formula	symmetry	case	method	remark	result
Co2Pt3Si10	I4/mmm	at 6 GPa	r2SCAN	-	electronic DOS in a window of about ±0.4 eV centered on the Fermi energy 0.155 states/eV per atom
TaMo3S8	#44	(010) in-plane biaxial strain of +4.5%	r2SCAN+rVV10	-	electronic DOS in a window of about ±0.4 eV centered on the Fermi energy 0.240 states/eV per atom
V6PN2	#149	-	LDA	doubtful: the average over energy may be far from the value at the Fermi level itself, and can even change the other way	electronic DOS in a window of about ±0.4 eV centered on the Fermi energy 0.714 states/eV per atom
W3PtS5Se3	#156	-	r2SCAN	-	electronic DOS in a window of about ±0.4 eV centered on the Fermi energy 0.217 states/eV per atom
W3NbS4Te4	#156	(0001) in-plane biaxial strain of +2.4%	r2SCAN+D3(BJ)	doubtful	electronic DOS in a window of about ±0.4 eV centered on the Fermi energy 0.223 states/eV per atom
Nb5MoC3B3	P3m1	at 2.5 GPa	PBE	-	electronic DOS in a window of about ±0.4 eV centered on the Fermi energy 0.435 states/eV per atom
SnMoSe4	#51	under 2 GPa pressure	rVV10	doubtful	electronic DOS in a window of about ±0.4 eV centered on the Fermi energy 0.412 states/eV per atom
Ru5Rh	P-3m1	+2.4% biaxial strain in the (0001) plane	AM05	-	electronic DOS in a window of about ±0.4 eV centered on the Fermi energy 0.925 states/eV per atom; elastic strain energy 31.95 meV/atom; average of the two in-plane principal stresses (tension taken as positive) 14.73 GPa
Pd4Au3Ag2Sn3	#164	-	MS2	-	electronic DOS in a window of about ±0.4 eV centered on the Fermi energy 0.392 states/eV per atom
Sr3Co2O5Cl2	I4/mmm	-2% biaxial strain in the (001) plane	PBEsol	-	electronic DOS in a window of about ±0.4 eV centered on the Fermi energy 0.537 states/eV per atom; near-E_F spin polarization -66.55 %; elastic strain energy 7.083 meV/atom; average of the two in-plane principal stresses (tension taken as positive) -3.793 GPa
Co3Pd	#164	-3% [0001] uniaxial strain	PBEsol	-	electronic DOS in a window of about ±0.4 eV centered on the Fermi energy 1.066 states/eV per atom; near-E_F spin polarization -56.25 %; maximum local spin moment 1.915 Bohr magnetons; elastic strain energy 11.49 meV/atom; σ_uniaxial (tensile > 0) -10.37 GPa
Ti3Ta2Nb2N7	#160	under 3 GPa pressure	PBE	-	electronic DOS in a window of about ±0.4 eV centered on the Fermi energy 0.430 states/eV per atom
Sb2PI	#156	under 4.5 GPa pressure	LDA	-	electronic DOS in a window of about ±0.4 eV centered on the Fermi energy 0.397 states/eV per atom
Ge11C	#156	ε_biax = +1.6% in the (0001) plane, all other strains zero	GFN1-xTB (tight binding)	-	electronic DOS in a window of about ±0.4 eV centered on the Fermi energy 0.151 states/eV per atom; elastic strain energy 6.683 meV/atom; average of the two in-plane principal stresses (tension taken as positive) 2.783 GPa
Pb3HfZrNbO9	P3m1	-	PBEsol	doubtful	electronic DOS in a window of about ±0.4 eV centered on the Fermi energy 0.266 states/eV per atom
Fe3Mn6GeSi2	#164	(0001) in-plane biaxial strain of -2.25%	WC	-	electronic DOS in a window of about ±0.4 eV centered on the Fermi energy 0.926 states/eV per atom; near-E_F spin polarization 13.11 %; maximum local spin moment 2.043 Bohr magnetons
Nb3CN2	#71	-	PBEsol	-	electronic DOS in a window of about ±0.4 eV centered on the Fermi energy 0.434 states/eV per atom
ZrTi3Nb2N6	#123	-	LDA	-	electronic DOS in a window of about ±0.4 eV centered on the Fermi energy 0.441 states/eV per atom
Mo3ReS8	#187	under 1.5 GPa pressure	PBE+D3(BJ)	-	electronic DOS in a window of about ±0.4 eV centered on the Fermi energy 0.247 states/eV per atom
ScTaSn2	Pmn21	-	PBEsol	-	electronic DOS in a window of about ±0.4 eV centered on the Fermi energy 0.523 states/eV per atom
β-Ag2Te	#14	(010) in-plane biaxial strain of +1.6%	PBE	doubtful	electronic DOS in a window of about ±0.4 eV centered on the Fermi energy 0.084 states/eV per atom
TeSe	Cmcm	-	BLYP	-	electronic DOS in a window of about ±0.4 eV centered on the Fermi energy 0.572 states/eV per atom
VMnAlC	P-6m2	-	r2SCAN	-	electronic DOS in a window of about ±0.4 eV centered on the Fermi energy 0.452 states/eV per atom; near-E_F spin polarization -12.08 %; maximum local spin moment 2.559 Bohr magnetons
VTaGe4	Pmc21	-1% uniaxial strain along [001]	r2SCAN	-	electronic DOS in a window of about ±0.4 eV centered on the Fermi energy 0.539 states/eV per atom; elastic strain energy 1.120 meV/atom; σ_uniaxial (tensile > 0) -2.089 GPa
HfZr2TaSe8	#12	sheared by +2.4% between the [001] and [010] axes	TPSS	doubtful	electronic DOS in a window of about ±0.4 eV centered on the Fermi energy 0.271 states/eV per atom
Ag2Co2AlGaO6	#25	ε_biax = +2.4% in the (001) plane, all other strains zero	PBE	not the ground state	electronic DOS in a window of about ±0.4 eV centered on the Fermi energy 0.436 states/eV per atom; near-E_F spin polarization -89.79 %; maximum local spin moment 2.423 Bohr magnetons; elastic strain energy 11.31 meV/atom; average of the two in-plane principal stresses (tension taken as positive) 5.643 GPa
NbWO4	#31	sheared by +1.5% between the [100] and [001] axes	PBE	-	electronic DOS in a window of about ±0.4 eV centered on the Fermi energy 0.416 states/eV per atom
Ti2AlO4	Fd-3m	-	PBEsol	-	electronic DOS in a window of about ±0.4 eV centered on the Fermi energy 0.488 states/eV per atom
hexagonal Laves phase ScOs2	-	+0.5% [1-100] uniaxial strain	r2SCAN	-	electronic DOS in a window of about ±0.4 eV centered on the Fermi energy 0.846 states/eV per atom
Sn2Si6C7Ge	#156	ε_biax = +2.4% in the (0001) plane, all other strains zero	PBE	-	electronic DOS in a window of about ±0.4 eV centered on the Fermi energy 0.091 states/eV per atom; average of the two in-plane principal stresses (tension taken as positive) 7.529 GPa
ZrNb5C6	#155	under 3 GPa pressure	r2SCAN	doubtful: the average over energy may be far from the value at the Fermi level itself, and can even change the other way	electronic DOS in a window of about ±0.4 eV centered on the Fermi energy 0.680 states/eV per atom
Hf2VN3	#71	ferromagnetically ordered	r2SCAN	-	electronic DOS in a window of about ±0.4 eV centered on the Fermi energy 0.263 states/eV per atom; near-E_F spin polarization 15.08 %; maximum local spin moment 1.758 Bohr magnetons